* LiBiOSe in #129: PBEsol effective mass of electrons 0.23 mₑ
* Sr2PdAl in #160: r²SCAN stiffness matrix element C13 12.42 GPa, stiffness matrix element C33 30.06 GPa, stiffness matrix element C44 4.70 GPa, ν (Hill average) 0.371, longitudinal wave velocity of the polycrystalline aggregate 2.983 km/s, polycrystalline shear wave velocity 1.352 km/s